Compound; Case; Method; Remark; Result
H2/α-cristobalite SiO2(101) with 4.9 Si–CH3 nm⁻²; coverage 0.61 per nm², intact; RPBE-D3//r²SCAN+rVV10; not checked against measurements; electronic adsorption energy ΔE_ads, exothermic negative -0.09 eV
transition state of the gas-phase ligand exchange Ir(acac)(CO)2 + SiH(CH3)3 → IrH(CO)2 + Si(CH3)3(OC(CH3)(CHC(CH3)(O))); "singlet path, step 1 of 2; acac: acetylacetonate"; ωB97X-D3(BJ); -; "scissile Ir–O bond distance 2.07 angstrom; MBO(Ir–O) for the bond broken during the reaction 0.68; scissile Si–H bond distance 1.64 angstrom; MBO(Si–H) for the bond broken during the reaction 0.63; Ir–H distance (bond formed in the reaction) 1.71 angstrom; Ir-H MBO (bond formed on reaction) 0.35"
H2 adsorbed on TiN(111) terminated by a NH monolayer that continues the N sublattice; coverage 1.08 per nm², intact; vdW-DF2; "not checked against measurements; an idealized termination"; electronic adsorption energy ΔE_ads, exothermic negative -0.07 eV
the reaction C6H6* → cyclo[CCHCHCHCHCH]* + H* on Ru(10-11); -; r²SCAN+rVV10//rev-vdW-DF2; the same calculation in rev-vdW-DF2 missed its lab check; "activation barrier relative to the adsorbed reactant 0.60 eV; ETS relative to the gas-phase reactant -2.48 eV"